First-principles data

Calculations on Ti2S3Se (space group Pm) with mBEEF yield a density of states within about 0.4 eV of the Fermi energy of 0.173 states/eV per atom.

With DFT-LDA, we obtain for Co-site Pt (Pt_Co) (site 10 of 10) in Co₅Cu₂ (space group No. 156) (10% Pt-doped) a density of states within about 0.4 eV of the Fermi energy of 0.887 states/eV per atom, a spin polarisation in the vicinity of the Fermi level of -34.49 %, a net spin magnetic moment per cell of 13.76 μB and a largest atomic spin magnetic moment of 1.558 μB.

With r2SCAN meta-GGA, we obtain for Co-site Ir (Ir_Co) in Al₄CoNi₂Pt (space group No. 99) (substituted fraction x = 1/4) a density of states within about 0.4 eV of the Fermi energy of 0.377 states/eV per atom, a spin polarisation in the vicinity of the Fermi level of 7.02 %, a net spin magnetic moment per cell of 1.701 μB and a largest atomic spin magnetic moment of 0.738 μB.

Calculations on a neutral Ti antisite on the Mo site (Ti_Mo) in BiMoTi₂ (space group No. 123) (32-atom supercell) with GGA-PBEsol yield a density of states within about 0.4 eV of the Fermi energy of 0.785 states/eV per atom.

Calculations on Cd substituting for Au (14-fold site) in Au8Cu4Bi (space group C2/m) (1 in 16) with r2SCAN meta-GGA yield a density of states within about 0.4 eV of the Fermi energy of 0.341 states/eV per atom.

Calculations on V2MoRu (space group P4/mmm) with HISS yield a density of states within about 0.4 eV of the Fermi energy of 0.340 states/eV per atom.

With rev-vdW-DF2, we obtain for In₂LaSn (space group No. 123) a density of states within about 0.4 eV of the Fermi energy of 0.531 states/eV per atom.

Calculations on a neutral V-on-W antisite in Zr2V3W (space group R-3m) (24-atom cell) with r2SCAN meta-GGA yield a density of states within about 0.4 eV of the Fermi energy of 1.521 states/eV per atom.

Calculations on Al₄TaTi (space group No. 63) with r2SCAN meta-GGA yield a density of states within about 0.4 eV of the Fermi energy of 0.404 states/eV per atom.

With r2SCAN meta-GGA, we obtain for Si-site Ge (Ge_Si) (next to 8 Mn and 6 Si) in Mn₃Si₄ (space group No. 139) (substituted fraction x = 1/20) (remark: doubtful: the cells may be in different spin or electronic states, so their differences needn't come from the stated change) a density of states within about 0.4 eV of the Fermi energy of 0.341 states/eV per atom, a spin polarisation in the vicinity of the Fermi level of -45.98 %, a net spin magnetic moment per cell of 4.042 μB and a largest atomic spin magnetic moment of 1.225 μB.

With rev-vdW-DF2, we obtain for Nb-site Sn (Sn_Nb) in Nb₃Te₄ (space group No. 176) (substituted fraction x = 1/12) a density of states within about 0.4 eV of the Fermi energy of 0.487 states/eV per atom.

With DFT-LDA, we obtain for NbPt₅V₄ (space group No. 123) a density of states within about 0.4 eV of the Fermi energy of 0.833 states/eV per atom.

Calculations on In-site Y (Y_In) in L12 InPt₃ (25% Y-doped) with r2SCAN meta-GGA yield a density of states within about 0.4 eV of the Fermi energy of 0.636 states/eV per atom.

With MS1, we obtain for Hf3Ta4NbC8 (space group P2/m) a density of states within about 0.4 eV of the Fermi energy of 0.266 states/eV per atom.

With r²SCAN+rVV10, we obtain for Co substituting for Ni (site 2 of 3) in Y2Ni4ZnAs3 (space group C222) (1 in 12) a density of states within about 0.4 eV of the Fermi energy of 0.501 states/eV per atom, a spin polarisation in the vicinity of the Fermi level of -10.77 % and a largest atomic spin magnetic moment of 1.429 μB.

With N12-SX, we obtain for Mo₂NbP₄Ta (space group No. 156) a density of states within about 0.4 eV of the Fermi energy of 0.312 states/eV per atom.

Calculations on O-site N (N_O) (site 2 of 4) in CuGa₂InO₄ (space group No. 2) (substituted fraction x = 1/16) with r²SCAN+rVV10 yield a density of states within about 0.4 eV of the Fermi energy of 0.111 states/eV per atom.

With r²SCAN+SOC, we obtain for Ga-site Sn (Sn_Ga) in Ga₂Ir₂La (space group No. 139) (substituted fraction x = 1/10) a density of states within about 0.4 eV of the Fermi energy of 0.439 states/eV per atom.

With r2SCAN meta-GGA, we obtain for Ga-site Zn (Zn_Ga) in Cu₂GaGeLa (space group No. 107) (substituted fraction x = 1/5) a density of states within about 0.4 eV of the Fermi energy of 0.385 states/eV per atom.

With r²SCAN+D3(BJ)-ATM, we obtain for Bi₂Pd₄Sb₂Sr₃ (space group No. 164) a density of states within about 0.4 eV of the Fermi energy of 0.318 states/eV per atom.

Calculations on B-site P (P_B) in BCo₂ (space group No. 140) (substituted fraction x = 1/8) with vdW-DF-cx yield a density of states within about 0.4 eV of the Fermi energy of 1.092 states/eV per atom, a spin polarisation in the vicinity of the Fermi level of -46.49 %, a net spin magnetic moment per cell of 13.56 μB and a largest atomic spin magnetic moment of 0.943 μB.

With HSE06 hybrid DFT, we obtain for Hf4Ti2Al3C3 (space group C2/c) a density of states within about 0.4 eV of the Fermi energy of 0.269 states/eV per atom.

With MS1, we obtain for Cr₂Ta (space group No. 227) a density of states within about 0.4 eV of the Fermi energy of 0.942 states/eV per atom.

With r2SCAN meta-GGA, we obtain for a neutral Pt vacancy in Ru2PtGa3 (space group P4/mmm) (24-atom cell) a density of states within about 0.4 eV of the Fermi energy of 0.474 states/eV per atom.

Calculations on Cu-site Re (Re_Cu) (site 2 of 2) in permingeatite (Cu₃SbSe₄) (substituted fraction x = 1/12) with r2SCAN meta-GGA yield a density of states within about 0.4 eV of the Fermi energy of 0.400 states/eV per atom.

Calculations on Co₃Fe₆Ni₂Pt (space group No. 44) with r2SCAN meta-GGA yield a density of states within about 0.4 eV of the Fermi energy of 0.791 states/eV per atom, a spin polarisation in the vicinity of the Fermi level of -66.50 % and a largest atomic spin magnetic moment of 2.925 μB.

Calculations on Ga-site Si (Si_Ga) in Cu₃Ga₂Y (space group No. 194) (substituted fraction x = 1/12) with r2SCAN meta-GGA yield a density of states within about 0.4 eV of the Fermi energy of 0.391 states/eV per atom.

With GGA-PBEsol, we obtain for N-site O (O_N) in GeInN₂Ti₄ (space group No. 187) (substituted fraction x = 1/8) a density of states within about 0.4 eV of the Fermi energy of 0.562 states/eV per atom.

Calculations on GeIr₄La₂Sn₃ (space group No. 115) with TASK yield a density of states within about 0.4 eV of the Fermi energy of 0.460 states/eV per atom.

With BEEF-vdW, we obtain for a neutral Ga antisite on the Cu site (Ga_Cu) (4-fold site) in Cu₂Ga₂Y (space group No. 129) (30-atom supercell) a density of states within about 0.4 eV of the Fermi energy of 0.437 states/eV per atom.

Calculations on Ga₂SSb₂SeTe₄ (space group No. 8) with r²SCAN+D3(BJ) yield a density of states within about 0.4 eV of the Fermi energy of 0.156 states/eV per atom.

With GGA-PBEsol, we obtain for Co₄Fe₄Ni₄PdPt₃ (space group No. 12) a density of states within about 0.4 eV of the Fermi energy of 0.943 states/eV per atom, a spin polarisation in the vicinity of the Fermi level of -57.35 %, a largest atomic spin magnetic moment of 2.807 μB and a mixing enthalpy with respect to P2/m CoFePdNi and P2/m CoFePtNi of -0.604 meV/atom.